{"compound": "Ba5Er2Al2ZrO13", "space_group": "P63/mmc", "method": "r2SCAN meta-GGA", "electric field gradient Vzz at Al [×10²¹ V/m²]": -0.039, "electric field gradient asymmetry η at the aluminum nucleus": 0.00, "modulus of the aluminum nuclear quadrupole coupling e²Qq/h [MHz]": 0.140, "highest-frequency Al NQR line [MHz]": 0.042, "electric field gradient Vzz at Zr [×10²¹ V/m²]": -3.47, "electric field gradient asymmetry η at the zirconium nucleus": 0.00}
{"compound": "RaCrP2O7", "space_group": "P-1", "method": "r2SCAN+U shifted to the HSE06 gap", "RI (long-wavelength limit)": 1.66, "electronic contribution to the dielectric constant": 2.77, "n at 589 nm": 1.68, "static electronic birefringence": 0.020, "optical anisotropy Δn (589 nm)": 0.021, "Abbe's number": 76}
{"compound": "Sr2CuRuO6", "space_group": "I4/m", "method": "r2SCAN+U", "imaginary dielectric function ε2 (interband only) at 0.5 eV": 3.4, "imaginary dielectric function ε2 (interband only) at 0.75 eV": 1.5, "imaginary dielectric function ε2 (interband only) at 1 eV": 0.97, "imaginary dielectric function ε2 (interband only) at 1.25 eV": 3.2, "imaginary dielectric function ε2 (interband only) at 1.5 eV": 5.1, "imaginary dielectric function ε2 (interband only) at 2 eV": 5.8}
{"compound": "La2S3", "space_group": "Pnma", "experimental value": "La2S3 (phase not stated): band gap 2.8 eV", "method": "HSE06 hybrid DFT", "calculated E_gap [eV]": 1.53}
{"compound": "C9H9F3N2O3S", "space_group": "#4", "method": "r2SCAN+rVV10", "N 2p orbital occupancy per atom": 3.4, "VBM-referenced center of mass of the occupied N 2p partial DOS [eV]": -5.83, "S 3p orbital occupancy per atom": 4.0, "VBM-referenced center of mass of the occupied S 3p partial DOS [eV]": -2.05, "F 2p orbital occupancy per atom": 5.3, "VBM-referenced center of mass of the occupied F 2p partial DOS [eV]": -5.82}
{"compound": "Ni3Te4", "space_group": "C2/m", "method": "r2SCAN meta-GGA", "bulk resistivity times mean free path along the axis where the product is largest [×10⁻¹⁶ Ω m²]": 18.1}
{"compound": "Ni-Pt-Cu compound NiPt12Cu6", "space_group": "#148", "method": "r2SCAN meta-GGA", "bulk resistivity times mean free path along the axis where the product is largest [×10⁻¹⁶ Ω m²]": 18.5, "spin polarization P of the electric current [%]": 1}
{"compound": "cesium barium copper hydride (Cs2BaCu2H6)", "space_group": "#12", "method": "r2SCAN + spin-orbit coupling", "r2SCAN gap with SOC [eV]": 1.46}